First-principles data

Ti2N (dititanium nitride) [P42/mnm] | DFT-r2SCAN | average Bader charge of Ti 1.01 e | average Bader charge of N -2.02 e